DFT results

Q: What does SevenNet-l3i5 (machine-learned potential) give for DyCu₂Si₂ in I4/mmm, no. 139 (+1% [001] uniaxial strain)?
A: The strain energy Es is 0.538 meV atom⁻¹ and the tension-positive uniaxial stress is 1.101 GPa.

Q: What does PET-MAD-S 1.6 (machine-learned potential) give for HfTi4N5 in I4/mmm (+2.25% uniaxial strain along [110], other dimensions held)?
A: The strain energy Es is 7.887 meV atom⁻¹ and the tension-positive uniaxial stress is 10.74 GPa.

Q: What does SevenNet-l3i5 (machine-learned potential) give for Cd4Pd2GaAl in P-6m2 (+1.2% biaxial strain in the (0001) plane)?
A: The strain energy Es is 2.495 meV atom⁻¹ and the average in-plane stress (σxx + σyy)/2 (tensile > 0) is 1.738 GPa.

Task: estimate the rev-vdW-DF2 result for Pb3SnS4 in Pmm2 (+2.4% uniaxial strain along [010], other dimensions held).
Answer: strain energy Es 3.914 meV atom⁻¹ and tension-positive uniaxial stress 2.063 GPa

Q: What does DFT (r2SCAN) give for Rb₂AgTlF₆ in C2/m, no. 12 (+2% [100] uniaxial strain)?
A: The strain energy Es is 0.520 meV atom⁻¹ and the tension-positive uniaxial stress is 0.554 GPa.

Task: estimate the DFT-PBEsol result for In3GaAl4SbAs7 in Pm (+2.4% biaxial strain in the (100) plane).
Answer: strain energy Es 8.998 meV atom⁻¹ and average in-plane stress (σxx + σyy)/2 (tensile > 0) 2.307 GPa

Task: estimate the EAM (force field) result for CoPdNi in Imm2, no. 44 ((001) in-plane biaxial strain of +0.8%).
Answer: strain energy Es 1.147 meV atom⁻¹ and average in-plane stress (σxx + σyy)/2 (tensile > 0) 1.825 GPa

Task: estimate the r2SCAN+rVV10 result for In₂ZrSe₃ in P2₁/m, no. 11 ((010) in-plane biaxial strain of -1.2%).
Answer: strain energy Es 1.572 meV atom⁻¹ and average in-plane stress (σxx + σyy)/2 (tensile > 0) -0.750 GPa